| Crystal | Space group | Method | Result | observed |
|---|---|---|---|---|
| monoclinic MgBeP<sub>2</sub> | C2, no. 5 | LAK | density 2.53 g/cm³; energy above competing phases 355 meV/atom; states at Fermi level 0.11 per eV per atom | - |
| monoclinic V<sub>3</sub>O<sub>4</sub>F | Cc, no. 9 | r2SCAN+U | density 4.58 g/cm³; energy above competing phases 25 meV/atom | - |
| N-phase NaNbO<sub>3</sub> | - | r2SCAN+U | density 4.55 g/cm³; energy above competing phases -51 meV/atom | NaNbO3 (natroniobite): density = 4.4 g/cm³ (natural mineral) |
| SrAg4Sb2 | R-3m | PBE | density 7.56 g/cm³; energy above competing phases 12 meV/atom; cohesive energy 2.76 eV/atom; states at Fermi level 0.14 per eV per atom | - |